Computed values

TaC in I4/mmm | DFT-r2SCAN | heat of formation: -0.26 eV/atom; vs expt.: TaC (Fm-3m): formation enthalpy -143.6 kJ/mol (298 K)
BiY3O3 in C2/m | DFT-PBEsol | heat of formation: -2.87 eV/atom
RuIr2Al2Si in P4mm | DFT-PBEsol | heat of formation: -0.81 eV/atom
Ge3AsTe4 in R-3m | r²SCAN+D4 | heat of formation: 0.03 eV/atom
RuSc4CsS4 in R-3m | DFT-r2SCAN | heat of formation: -1.61 eV/atom
Mg35P in P-6m2 | DFT-r2SCAN | heat of formation: 0.00 eV/atom
HgCuSiPS2 in P21 | DFT-HSE06 | heat of formation: -0.39 eV/atom
ScSiSe in P4/nmm | r²SCAN+rVV10 | heat of formation: -1.16 eV/atom
Fe3Mn2Si5 in P4/mnc | DFT-r2SCAN | heat of formation: -0.12 eV/atom
CuGeAsTe in P2/m | r²SCAN+rVV10 | heat of formation: 0.00 eV/atom
ordered Ga0.75Al0.25N in Pmn21 | DFT-HSE06 | heat of formation: -0.65 eV/atom
Hf2TiO6 in C2/c | DFT-r2SCAN | heat of formation: -3.60 eV/atom